We ran PBEsol ΔSCF on r²SCAN+rVV10 geometries on a surface Ni atom (bonded to 4 Si, and to Se of the adsorbate; 0.1 Å above the adsorbate-free surface's top heavy atom) beside reacted H2Se (split into Se (on Ni and Si) and 2 × H (on Si)) on pristine NiSi(010) in the Pnma setting with b as the smallest lattice parameter (at a coverage of 0.89/nm²) (remark: its lab check passed, but had no case like this; the thin slab distorts; the surface is metastable, as it has a lower form; other products may be lower) and found that its Ni 2p3/2 binding energy shift relative to the substrate peak is -0.71 eV.